{"compound": "α-cristobalite SiO2(101) with 4.9 single silanols per nm²", "system": "reaction O-H* + BF3 → O-BF2* + HF (first ligand exchange), 1.63 nm² cell", "method": "r2SCAN+rVV10", "remark": "not checked against measurements", "adsorption energy before reaction (negative if bound) [eV]": -0.69, "reaction energy (from the separated reactants to the separated products) [eV]": -0.01, "reaction energy (from the separated reactants to the adsorbed products, before desorption) [eV]": -0.63, "desorption energy of the gaseous product [eV]": 0.62}
{"compound": "fluorinated β-Ga2O3(010), with 2.9 terminal F and 8.7 bridging F per nm²", "system": "etch step *GaF2 + HCl(g) → *GaF2-Cl + H (on 1 O) (HCl splitting its H-Cl bond), at a site with one Ga that starts bonded to F at 1.75, F at 1.99, O at 1.87, O at 1.87 and O at 2.05 Å, 1.37 nm² cell", "method": "rev-vdW-DF2//r2SCAN+rVV10", "remark": "not checked against measurements; the surface is metastable, as it has a lower form", "adsorption energy before reaction (negative if bound) [eV]": -0.62, "reaction energy (from the separated reactants to the product) [eV]": -0.55}
{"compound": "cubic InP", "space_group": "F-43m, No. 216", "system": "Pt_In center, charge +1, spin 1, about Cs symmetry, nucleus: Pt with 4 P at 2.32 to 2.36 Å, part of the defect and with the most spin", "method": "PBEsol on HSE06 geometries", "remark": "the ground state is unsure", "net spin on the atom (in its Voronoi cell) [electrons]": 0.483}
{"compound": "amorphous In-Ga oxide (In:Ga = 1:2)", "system": "H atom (neighbours Ga at 1.59 Å (which has 3 O), Ga at 2.03 Å (4 O); nearest O at 2.39 and 2.66 Å) at an O vacancy holding one H (charge +1; as H on metal; the missing O was bonded to 3 Ga; nearest metals Ga at 1.9 Å, Ga at 1.9 Å, Ga at 2.6 Å, In at 3.2 Å and Ga at 3.3 Å)", "method": "LAK on r2SCAN geometries", "remark": "such values missed their lab check, which had only other elements; a learned potential made the glass", "quadrupole coupling C_Q of ²H [MHz]": 0.085, "field-gradient asymmetry η": 0.10}